First-principles data

compound; case; functional; remark; (+2/0) charge transition level above the VBM of amorphous InGaZnO4 [eV]
oxygen vacancy with incorporated sulfur near the interface of amorphous SiO2 on amorphous InGaZnO4, model 2; a-InGaZnO4 side of interface 1, d = 2.3 Å; r²SCAN; "one site in one model; the glass itself may hold the carrier; includes a wider rearrangement of the stack; the same calculation in HSE06 missed its lab check"; 0.63